DFT results

bare Mo(110) versus amorphous Si3N4 with 4.3 NH2 and 4.3 NH per nm², initial uptake of bis(cyclopentadienyl)dihydridomolybdenum after the inhibitor aniline (100 Pa; a layer with a one-molecule gap in each cell wherever it stays), precursor at 10 Pa by transition-state theory on r2SCAN+rVV10 (no better than guessing on published processes) (remark: this method missed its lab check on sticking probabilities; first steps on ideal surfaces, not a film's selectivity; one patch of a glass that a learned potential made; the slab has a lower form; this approach missed its lab check on selectivity; uptake on Mo(110) may be too high) => log10 of the uptake rate on Mo(110) over that on Si3N4 (150 °C) 21.8, log10 of the uptake rate on Mo(110) over that on Si3N4 (250 °C) 18.7, log10 of the uptake rate on Mo(110) over that on Si3N4 (350 °C) 16.6